Computed values

crystal; space group; case; theory; remark; defect formation enthalpy ΔHf [eV]
trizirconium tetranitride; No. 166; neutral Zr vacancy defect (6-fold site), 28-atom simulation cell, N-rich chemical potentials; BEEF-vdW; doubtful: it includes the strain energy of another functional's geometry; 6.22
Ga₅Al₃As₂Sb₆; No. 6; neutral Ga-on-Sb antisite defect (site 6 of 6), 32-atom supercell, elemental reference states; DFT-LDA; doubtful: it includes the strain energy of another functional's geometry; 1.16
In4Ga3Sb7; Imm2; neutral Ga vacancy (site 2 of 3), 28-atom cell, from the pure elements; GGA-PBEsol; doubtful; 2.04
Bi₂InSe₄I; No. 12; neutral Se-on-Bi antisite defect, 24-atom supercell, elemental reference states; r²SCAN-L; doubtful: it includes the strain energy of another functional's geometry; 2.32
Ti₃Hf₂C₂N₃; No. 166; neutral H in an interstitial position, 40-atom supercell, elemental reference states; r²SCAN+SOC; doubtful: it includes the strain energy of another functional's geometry; 1.64
La₂Zn₅Al₃; No. 115; neutral Al vacancy defect (4-fold site), 40-atom supercell, elemental reference states; DFT-LDA; doubtful: it includes the strain energy of another functional's geometry; 1.63
Rb₂CaAgF₆; No. 123; neutral F vacancy defect (next to 2 Ca), 30-atom supercell, elemental reference states; PET-MAD-S 1.6 (machine-learned potential); -; 2.99
YZr₅Zn₆; No. 71; neutral Zn-on-Zr antisite defect (site 2 of 3), 24-atom supercell, elemental reference states; HSE; doubtful: it includes the strain energy of another functional's geometry; 0.89